{"compound": "Ba4PbO5", "space_group": "I4, No. 79", "system": "biaxial ε∥ = +2%, (001) plane", "method": "SCAN+rVV10", "cell volume per atom [Å^3/atom]": 20.8}